When an Rh atom dissolved interstitially in amorphous W39Si23N38 (relaxation started from the biggest holes in the network, averaged over sites) is calculated with PBEsol on r2SCAN geometries (remark: the same calculation in r2SCAN missed its lab check; a learned potential made the glass; the glass settled further at some sites; single hops understate the barrier to diffusion), the lowest single-hop migration barrier is 1.50 eV and the saddle-point solution energy of the lowest-barrier hop vs. bulk Rh is 1.10 eV.
When an Mo atom dissolved interstitially in amorphous W39Si23N38 (relaxation started from the biggest holes in the network, averaged over sites) is calculated with RPBE on r2SCAN geometries (remark: the same calculation in r2SCAN missed its lab check; a learned potential made the glass; the glass settled further at some sites; single hops understate the barrier to diffusion), the lowest single-hop migration barrier is 1.99 eV and the saddle-point solution energy of the lowest-barrier hop vs. bulk Mo is 2.20 eV.
We ran r2SCAN on an Ru atom dissolved interstitially in amorphous Ni55W45 (relaxation started from the biggest holes in the network, averaged over sites) (remark: this method missed its lab check; a learned potential made the glass; single hops understate the barrier to diffusion) and found that its lowest single-hop migration barrier is 2.41 eV.
We ran r2SCAN on an W atom dissolved interstitially in amorphous TaB2 (relaxation started from the biggest holes in the network, averaged over sites) (remark: this method missed its lab check; a learned potential made the glass; the glass settled further at some sites; other atoms move most in some hops; single hops understate the barrier to diffusion) and found that its lowest single-hop migration barrier is 2.93 eV and its saddle-point solution energy of the lowest-barrier hop vs. bulk W is 3.56 eV.
When an extra Al atom in amorphous Ti38B25N37 (relaxed from the largest voids, mean over sites) is calculated with r2SCAN (remark: this method missed its lab check; a learned potential made the glass; some hops end in hardly any well; other atoms move most in some hops; single hops understate the barrier to diffusion), the lowest single-hop migration barrier is 1.74 eV and the saddle-point solution energy of the lowest-barrier hop vs. bulk Al is 1.75 eV.
We ran PBEsol on r2SCAN geometries on an Al atom dissolved interstitially in amorphous Zr61Ni39 (relaxation started from the biggest holes in the network, averaged over sites) (remark: the same calculation in r2SCAN missed its lab check; a learned potential made the glass; other atoms move most in some hops; single hops understate the barrier to diffusion) and found that its lowest single-hop migration barrier is 0.87 eV.
When an Ge atom dissolved interstitially in amorphous Ta4N5 (relaxation started from the biggest holes in the network, averaged over sites) is calculated with PBEsol on r2SCAN geometries (remark: the same calculation in r2SCAN missed its lab check; a learned potential made the glass; other atoms move most in some hops; the glass settled further at some sites; some hops end in hardly any well; single hops understate the barrier to diffusion), the lowest single-hop migration barrier is 2.01 eV and the saddle-point solution energy of the lowest-barrier hop vs. bulk Ge is 2.78 eV.
When an extra Ru atom in amorphous NbN (relaxed from the largest voids, mean over sites) is calculated with RPBE on r2SCAN geometries (remark: the same calculation in r2SCAN missed its lab check; a learned potential made the glass; the glass settled further at some sites; single hops understate the barrier to diffusion), the lowest single-hop migration barrier is 1.71 eV and the saddle-point solution energy of the lowest-barrier hop vs. bulk Ru is 2.34 eV.
When an Ag atom dissolved interstitially in amorphous Ti42Si8N50 (relaxation started from the biggest holes in the network, averaged over sites) is calculated with PBEsol on r2SCAN geometries (remark: the same calculation in r2SCAN missed its lab check; a learned potential made the glass; the glass settled further at some sites; single hops understate the barrier to diffusion), the lowest single-hop migration barrier is 1.90 eV and the saddle-point solution energy of the lowest-barrier hop vs. bulk Ag is 2.70 eV.
We ran PBEsol on r2SCAN geometries on an Rh atom dissolved interstitially in amorphous TiB2 (relaxation started from the biggest holes in the network, averaged over sites) (remark: the same calculation in r2SCAN missed its lab check; a learned potential made the glass; the glass settled further at some sites; single hops understate the barrier to diffusion) and found that its lowest single-hop migration barrier is 2.07 eV and its saddle-point solution energy of the lowest-barrier hop vs. bulk Rh is 0.84 eV.
We ran RPBE on r2SCAN geometries on an Rh atom dissolved interstitially in amorphous TaB2 (relaxation started from the biggest holes in the network, averaged over sites) (remark: the same calculation in r2SCAN missed its lab check; a learned potential made the glass; other atoms move most in some hops; single hops understate the barrier to diffusion) and found that its lowest single-hop migration barrier is 1.72 eV and its saddle-point solution energy of the lowest-barrier hop vs. bulk Rh is 1.63 eV.
We ran PBEsol on r2SCAN geometries on an Ti atom dissolved interstitially in amorphous TaC (relaxation started from the biggest holes in the network, averaged over sites) (remark: the same calculation in r2SCAN missed its lab check; a learned potential made the glass; the glass settled further at some sites; other atoms move most in some hops; single hops understate the barrier to diffusion) and found that its lowest single-hop migration barrier is 2.36 eV and its saddle-point solution energy of the lowest-barrier hop vs. bulk Ti is -0.21 eV.